Calculations on SiH2I2(ads) on CoSi2(111) (Si-term., 1.8 PF3/nm² preadsorbed) (surface cell area 1.12 nm²) with rev-vdW-DF2 yield a I-Si bond length within the adsorbate of 2.46 Å and a Si-H bond length within the adsorbate of 1.49 Å.